r2SCAN gives Sr2Rh3Ge (R-3m) (remark: metallic, and in good metals electrons carry most of the heat) a ratio of bulk to shear moduli (K/G) of 2.43, a longitudinal acoustic velocity of 4.55 km/s, a shear wave velocity of 2.35 km/s, an average speed of sound of 2.63 km/s, a Debye characteristic temperature of 293 K and a minimum lattice thermal conductivity κ_min of 0.72 W m⁻¹ K⁻¹.
r2SCAN predicts that Ga3RuEr (No. 221) (remark: metallic, and in good metals electrons carry most of the heat) has a ratio of bulk to shear moduli (K/G) of 1.89, a longitudinal acoustic velocity of 4.78 km/s, a shear wave velocity of 2.66 km/s, an average speed of sound of 2.97 km/s, a Debye characteristic temperature of 343 K and a minimum lattice thermal conductivity κ_min of 0.85 W m⁻¹ K⁻¹.